Computed values

DFT-HSE06 predicts that the Mn-Cu-Zn compound MnCu2Zn (space group P4/mmm, #123) (-1.5% biaxial strain in the (001) plane) has a N(E) within ~0.4 eV of E_F of 0.283 states/eV per atom and a maximum local spin moment of 4.161 μB.

DFT-HSE06 predicts that Ir2CoPdSi2 (space group P3m1) (-3% biaxial strain in the (0001) plane, other dimensions held) has a N(E) within ~0.4 eV of E_F of 0.278 states/eV per atom, a DOS spin polarization near E_F of -12.15 % and a maximum local spin moment of 2.144 μB.

DFT-r2SCAN gives Cu6Hf2TaAs6 (space group P-31m) (+3% biaxial strain in the (11-20) plane, other dimensions held) a N(E) within ~0.4 eV of E_F of 0.362 states/eV per atom, a total energy per atom referenced to zero strain of 24.32 meV/atom and an avg. in-plane stress (+ = tension) of 7.434 GPa.

rev-vdW-DF2 gives TiMo3Se6Te2 (space group Imm2, #44) (+1.5% biaxial strain in the (010) plane) a N(E) within ~0.4 eV of E_F of 0.446 states/eV per atom, a total energy per atom referenced to zero strain of 4.519 meV/atom and an avg. in-plane stress (+ = tension) of 2.358 GPa.